Computed values

| Formula | Case | Method | Remark | Lower bound of log10 of the TiN(100)-to-Si3N4 uptake-rate ratio at 250 °C | Lower bound of log10 of the TiN(100)-to-Si3N4 uptake-rate ratio at 350 °C | Upper limit of log10 of the uptake rate on TiN(100) over that on Si3N4 at 250 °C | Upper limit of log10 of the uptake rate on TiN(100) over that on Si3N4 at 350 °C |
|---|---|---|---|---|---|---|---|
| bare TiN(100) surface relative to an amorphous Si3N4 surface with NH2 and NH densities of 4.3 and 4.3 nm⁻² | initial uptake of bis(ethylcyclopentadienyl)ruthenium after the inhibitor dichlorodimethylsilane (100 Pa; a full layer wherever it stays), P_prec = 10 Pa | transition-state theory on r2SCAN+rVV10 (no better than guessing on published processes) | this method missed its lab check on sticking probabilities; first steps on ideal surfaces, not a film's selectivity; one patch of a glass that a learned potential made; the limits are for a further step that takes 1 s or no time; the slab has a lower form; this approach missed its lab check on selectivity; uptake on Si3N4 may be too high; uptake on TiN(100) may be too high | 30.8 | 26.0 | 35.0 | 29.5 |